V3AlH3 (vanadium aluminum hydride) [Pm-3n] was studied in DFT (r2SCAN), where its plasma frequency equals 3.88 eV, its square root of the mean-square Fermi velocity equals 3.93 ×10⁵ m/s and its ρλ equals 13.0 ×10⁻¹⁶ Ω m².
intermetallic Ca8PdPt2 [Cm] was studied in DFT (r2SCAN), where its plasma frequency equals 2.38 eV, its square root of the mean-square Fermi velocity equals 3.98 ×10⁵ m/s, its ρλ equals 36.2 ×10⁻¹⁶ Ω m², its smallest principal plasma frequency equals 2.13 eV, its maximum Drude plasma frequency equals 2.63 eV and its resistivity × MFP along the best axis equals 28.4 ×10⁻¹⁶ Ω m².
RbSnGeTe3 [Cmcm] was studied in r²SCAN+rVV10, where its plasma frequency equals 1.89 eV, its square root of the mean-square Fermi velocity equals 5.45 ×10⁵ m/s, its ρλ equals 76.3 ×10⁻¹⁶ Ω m², its smallest principal plasma frequency equals 0.51 eV, its maximum Drude plasma frequency equals 2.93 eV and its resistivity × MFP along the best axis equals 30.5 ×10⁻¹⁶ Ω m².
Within DFT (r2SCAN), intermetallic Nb5VMn4 [P4/mmm] is found to have a plasma frequency of 4.02 eV, a square root of the mean-square Fermi velocity of 4.36 ×10⁵ m/s, a ρλ of 14.5 ×10⁻¹⁶ Ω m², a smallest principal plasma frequency of 3.14 eV, a maximum Drude plasma frequency of 4.40 eV and a resistivity × MFP along the best axis of 12.1 ×10⁻¹⁶ Ω m².